[hybrid DFT (HSE06)] zinc-blende Si0.5Ge0.5, vacant Si site, an ordered alloy, charge -3, spin 1/2, about C2v symmetry, nucleus: Si with 4 Ge at 2.40 to 2.43 Å, 2.43 Å from the atom with the most spin, mean of 4 alike: net spin on the atom (in its Voronoi cell) = 0.022 electrons, net p spin on the atom (in its PAW sphere) = 0.003 electrons, net d spin on the atom (in its PAW sphere) = 0.002 electrons
[r2SCAN+rVV10//rev-vdW-DF2] reaction Al(Me-amd)(CH3)2* → Al(Me-amd)(CH3)* + CH3* on Ni(111), Me-amd: N,N'-dimethylacetamidinate (remark: this method puts whole depositions too far uphill): reaction energy (each species adsorbed separately) = -0.45 eV
[DFT (PBEsol)] GaN, Ir replacing Ga, charge +2 (remark: from a small supercell, whose images affect the defect strongly): on-site force constant of Ir (softest direction) = 19.4 eV/Å², on-site force constant of Ir (intermediate direction) = 23.2 eV/Å², on-site force constant of Ir (stiffest direction) = 23.2 eV/Å²
[optB88-vdW//rev-vdW-DF2] elementary step CH2OH* → CH2* + OH* on Al-terminated γ-phase TiAl(110) (remark: not checked against measurements): reaction energy (each species adsorbed separately) = -1.83 eV
[r2SCAN+rVV10] (001)-oriented polar orthorhombic Hf0.5Zr0.5O2 (space group Pca2_1) between short-circuited titanium-terminated TiN(111) electrodes, 6 cation planes thick, ordered alloy, rock-salt TiN strained to fit the film, abrupt single-domain model, polarization counted from cubic fluorite (remark: not checked against measurements; the film is so thin that its interfaces distort its middle; the film became distorted at an interface): out-of-plane zero-field polarization of the structure in the film's middle (counted from cubic fluorite) = 45.2 μC/cm², electric displacement field in the film's middle = 43.9 μC/cm², out-of-plane strain in the film's middle (relative to the bulk at the same in-plane lattice) = 0.3 %
[r2SCAN on r2SCAN+rVV10 geometries] bare Si(100), with buckled dimers (p(2×2)), intact adsorbed Ta(NMe2)5, coverage 0.85 per nm² (remark: partly dissociated, with a bond stretched by over 18%; at best metastable, as a reacted form is lower): shift of the vacuum level by the adsorbate (relative to the adsorbate-free surface) = -2.90 eV
[rev-vdW-DF2] H* + Ta(CH3)3Cl2* → HCl* + Ta(CH3)3Cl* on Si-terminated TaSi2(10-12) (remark: this method missed its lab check): activation barrier from the separately adsorbed reactants = 1.37 eV
[transition-state theory on rev-vdW-DF2//r2SCAN+rVV10] OH-terminated amorphous SiO2 (4.1 OH nm⁻²), reaction Ru(chd)(CO)3 → Ru(chd)(CO)2* + CO (Ru(chd)(CO)3 = tricarbonyl(1,3-cyclohexadiene)ruthenium) at a full inhibitor layer of acetic acid (bound by AcOH + OH* → C2H3O2* + H2O; 3.4 per nm²), 1.45 nm² cell, gas at 10 Pa (remark: not checked against measurements; one patch of a glass that a learned potential made; the slab has a lower form; with estimated vibrations): Arrhenius activation energy of the reaction from the adsorbed state (250 °C) = 1.66 eV, log10 of the rate constant of the reaction from the adsorbed state in s⁻¹ (250 °C) = -2.1, log10 of the reverse rate constant in s⁻¹ (250 °C) = 11.0, Arrhenius activation energy of desorption of the gaseous product (250 °C) = 0.22 eV, log10 of the rate constant of desorption of the gaseous product in s⁻¹ (250 °C) = 11.3, log10 of the reaction probability per collision (250 °C) = -15.4
[DD-PBE0 on HSE06 geometries] monoclinic HfO2, interstitial Hf, charge -1, spin 1/2, about C1 symmetry, nucleus: Hf with 7 O at 2.03 to 2.27 Å, 5.09 Å from the atom with the most spin (remark: hardly checked against measurements for such a metal; the orbital term is left out, and may be large; the isotropic part lacks core polarization): isotropic ¹⁷⁷Hf hyperfine coupling a = 11.3 MHz, axial ¹⁷⁷Hf hyperfine coupling b (A∥ = a + 2b) = -0.32 MHz
[r2SCAN+rVV10] hydroxylated monoclinic ZrO2(-111), with 4.5 bridging OH per nm², reaction Ru(tmm)(CO)3 → Ru(tmm)(CO)2* + CO (Ru(tmm)(CO)3 = tricarbonyl(trimethylenemethane)ruthenium), 1.33 nm² cell: length of the new Ru-O bond in the product = 2.18 Å
[hybrid DFT (HSE06)] an O vacancy in amorphous In-Zn oxide (In:Zn = 1:1), mean over 3 sites with 2 In + 2 Zn around the O site (remark: a learned potential made the glass; not checked against measurements; the RPA puts such levels lower in energy; leaves out sites that trap nothing; some of its traps are shallow in r2SCAN, and may ionise in a larger cell): transition level below conduction band (+2/0, with both charges kept at one site) = -0.32 eV
[PBEsol + dilute-defect thermodynamics] HfSi2 [Cmcm, #63], 0.2 at.% excess Si (remark: the same calculation in r2SCAN missed its lab check on diffusion in compounds; a lower path may exist): effective activation energy at 300 °C of diffusion by the Hf vacancy, formation plus migration (along b) = 6.49 eV, effective activation energy at 300 °C of diffusion by the Hf interstitial, formation plus migration (along b) = 11.19 eV
[ωB97X-D3(BJ)] the transition state of the gas-phase insertion Pt(CH3)3Cp + SiH2 → Pt(SiH2CH3)(CH3)2Cp, singlet path: Pt-C distance (breaking bond) = 2.09 Å, Pt-C Mayer bond order (breaking bond) = 0.86, Pt-Si distance (forming bond) = 2.61 Å, Pt-Si Mayer bond order (forming bond) = 0.49, Si-C distance (forming bond) = 2.65 Å, Si-C Mayer bond order (forming bond) = 0.20
[ωB97X-D3(BJ)] gaseous SnH(OH)2⁺, singlet, cation of: hydridodihydroxotin: zero-point energy = 0.920 eV, lowest harmonic wavenumber = 170 cm-1, highest harmonic wavenumber = 3834 cm-1
[DD-PBE0 on HSE06 geometries] ZnO, Ga–vacancy complex (Ga(Zn)–Va(Zn)), charge +1, spin 1, about Cs symmetry, nucleus: O with 3 Zn at 2.00 to 2.01 Å, with the most spin, mean of 2 alike: isotropic ¹⁷O hyperfine coupling a = -25.8 MHz, axial ¹⁷O hyperfine coupling b (A∥ = a + 2b) = -62.3 MHz, quadrupole coupling eQVzz/h of ¹⁷O = -13.1 MHz, net spin on the atom (in its Voronoi cell) = 0.849 electrons
[DFT (r2SCAN)] amorphous In-Ga-Zn-O (In:Ga:Zn = 4:1:1), O atom (of a hydroxyl; neighbours In at 2.12 Å (which has 5 O), In at 2.21 Å (6 O), Zn at 2.36 Å (5 O); H at 0.984 Å; 0.98 Å from the defect) at interstitial H (charge +1; as a hydroxyl; nearest metals Ga at 2.5 Å, In at 2.5 Å, In at 2.5 Å, Zn at 2.7 Å and In at 3.3 Å) (remark: not checked against measurements; a learned potential made the glass; without the cell's charged background, about 0.2 eV higher per unit of positive charge; with the core hole its sign may differ): initial-state O 1s binding-energy shift (relative to its element's mean in the defect-free film) = 1.24 eV, initial-state O 1s binding-energy shift (relative to the same atom without the defect) = 1.56 eV
[LDA + Kubo-Greenwood on PBEsol geometries] Al3Sc [Pm-3m], antisite disorder, long-range order parameter 0.74, where 1 is ordered and 0 random, atoms at rest, averaged over directions (remark: not checked against measurements): residual resistivity = 91.1 μΩ cm
[r2SCAN + T-matrix and Boltzmann transport] InAs, Se replacing As, charge +1, no free-carrier scattering, 1e20 defects/cm³ (remark: this method missed its lab check on dopants that give free carriers; the host's gap nearly or wholly closes in this functional): lattice thermal conductivity at 300 K (with only the defect's mass change) = 24.2 W/(m K)
[LAK on r2SCAN geometries] amorphous In-Ga-Zn-O (In:Ga:Zn = 1:1:4), O atom (neighbours Ga at 1.90 Å (which has 4 O), Zn at 1.94 Å (4 O), Zn at 1.98 Å (3 O), Zn at 2.06 Å (4 O); 3.45 Å from the defect) at an O vacancy (charge 0; the missing O was bonded to 4 Zn; nearest metals Zn at 1.5 Å, Zn at 1.8 Å, Zn at 1.9 Å, Zn at 2.8 Å and Zn at 3.3 Å) (remark: such values missed their lab check; a learned potential made the glass): quadrupole coupling C_Q of ¹⁷O = -1.14 MHz, field-gradient asymmetry η = 0.49
[transition-state theory on rev-vdW-DF2//r2SCAN+rVV10] clean Ru(0001), reaction [C6H5N]H* + Ru(EtCp)(NC4H4) → [C6H5N]Ru(NC4H4)* + EtCpH (Ru(EtCp)(NC4H4) = (ethylcyclopentadienyl)(pyrrolyl)ruthenium) at a full inhibitor layer of aniline (bound by aniline → C6H6N* + ½ H2; 1.9 per nm²), 1.57 nm² cell, gas at 10 Pa (remark: not checked against measurements; a higher saddle may lie on the way; other bonds change too; with estimated vibrations): log10 of the rate constant of the reaction from the adsorbed state in s⁻¹ (250 °C) = -3.8
[DFT (r2SCAN)] Li7Ge2 [Cmmm, #65], r2SCAN structure, axes c < a < b: mean Fermi velocity = 6.17 ×10⁵ m/s
[ωB97M-V/SMD//B3LYP-D4] first transition state in the aqueous cleavage of the Si-O bond of Si(OSi(OH)3)2F-OSi(OH)3 (a cluster model of SiO2) by HF2⁻, 3 further explicit waters, etchant at 1 mol/L, associative path; at this point: Si-F forms and H transfer: Si-O Wiberg bond order (bond to the leaving group) = 0.64, intrinsic atomic orbital charge on the central Si = 1.98 e, intrinsic atomic orbital charge on the leaving O = -1.03 e, Si-F Wiberg bond order (forming bond) = 0.22
[DFT (r2SCAN)] ZB AlN containing 25% scandium (cation basis), stress-free, one quasi-random Al36Sc12N48 cell (remark: not checked against measurements): energy relative to the wurtzite phase = 64.5 meV per formula unit
[r2SCAN+rVV10] 4-layer stack of BN in Ab Ba Ac Ca stacking, sites lettered from the bottom, anions in capitals (remark: not checked against measurements): valence band maximum relative to the vacuum above (at 0.95 of the way from Γ to K) = -5.970 eV, share of the valence band maximum on layer 1 from the bottom = 61 %, share of the valence band maximum on layer 2 from the bottom = 38 %, share of the valence band maximum on layer 3 from the bottom = 1 %, share of the valence band maximum on layer 4 from the bottom = 0.00 %, conduction band minimum relative to the vacuum above (at M) = -1.163 eV
[PBEsol on r2SCAN+rVV10 geometries] perovskite SrTiO3, (111) film clamped to the lattice of SrIrO3, space group Cc, pseudocubic axes a ≤ b ≤ c (remark: not checked against measurements): mean Born effective charge of Sr along a = 2.54 e, mean Born effective charge of Sr along b = 2.55 e, mean Born effective charge of Sr along c = 2.55 e, mean Born effective charge of Ti along a = 6.87 e, mean Born effective charge of Ti along b = 6.94 e, mean Born effective charge of Ti along c = 6.94 e
[r2SCAN + Boltzmann transport with a constant mean free path] NiCo2S4 [Fd-3m], r2SCAN structure (remark: this method missed its lab check): apparent carrier density from the size of the mean Hall coefficient at 295 K = 1.42 ×10²² cm⁻³, Hall mobility at 295 K per nm of mean free path = 1.98 cm²/(V s)
[r2SCAN on HSE06 geometries] β-Si3N4, Ti–vacancy complex (Ti(Si)–Va(N)), charge -2, spin 1/2, on the N site with 3 Si at a mean 1.74 Å, about Cs symmetry, nucleus: Si with 4 N at 1.67 to 1.75 Å, 3.02 Å from the atom with the most spin: net spin on the atom (in its Voronoi cell) = 0.029 electrons
[ωB97M-V//PBE0-D3(BJ)] the gas-phase reaction HfCl3(StBu) → HfCl3(SH) + Me2C=CH2 (remark: not checked against measurements): activation enthalpy at 298 K (one step) = 164.0 kJ/mol, Gibbs energy of activation at 298 K and 1 bar (one step) = 158 kJ/mol, Gibbs energy of activation at 500 K and 1 bar (one step) = 155 kJ/mol, Gibbs energy of activation at 700 K and 1 bar (one step) = 152 kJ/mol
[optB88-vdW//rev-vdW-DF2] surface reaction CH3N(CH3)CH2C(CH3)O* → CH3N(CH3)CH2C(CH2)O* + H* on the Ni-terminated δ-Ni2Si(100) surface (axes b < a < c) (remark: not checked against measurements): reaction energy (each species adsorbed separately) = -0.07 eV
[PBE0-D3(BJ)] gaseous CdEt: dipole moment = 0.56 D, HOMO energy = -4.88 eV, calculated HOMO-LUMO gap = 2.74 eV, zero-point energy = 165.1 kJ/mol, standard entropy at 298 K = 310 J/(mol K), harmonic wavenumber of the strongest infrared band = 1089 cm-1
[a mean-field microkinetic model on optB88-vdW//rev-vdW-DF2 (worse than guessing on published processes)] thermal ALD of RuSi on Ru/Si-terminated CsCl-type RuSi(110) from Ru(tmm)(CO)3, then SiHCl3, then H2, doses: 10 Pa for 2 s then 100 Pa for 10 s then 100 Pa for 10 s, with 5 s purges, tmm: trimethylenemethane (remark: this model missed its lab check; the model has no sink for the precursor's carbon, so any that stays limits growth; some by-products' volatility is assumed; no growth of RuSi; that may be false, as this functional puts deposition too far uphill; the amount may depend on the film's assumed reach): net Ru growth per cycle (300 °C) = 0.018 atoms/nm², net Si growth per cycle (300 °C) = 0.022 atoms/nm²
[transition-state theory on r2SCAN+rVV10] H/O/TiN(111) with a full O layer on the next-layer N sites and an H:O ratio of 1:3, H sitting on O, reaction O-H* + RuCp2 → O-Ru(C5H5)* + CpH (RuCp2 = bis(cyclopentadienyl)ruthenium), 0.93 nm² cell, gas at 10 Pa (remark: this method missed its lab check on sticking probabilities; the path was followed in a higher electronic state): log10 of the net rate per site in s⁻¹, ignoring competing reactions (150 °C) = -17.5, log10 of the net rate per site in s⁻¹, ignoring competing reactions (250 °C) = -14.1, log10 of the net rate per site in s⁻¹, ignoring competing reactions (350 °C) = -11.7, log10 of the net rate per site in s⁻¹, ignoring competing reactions (450 °C) = -10.0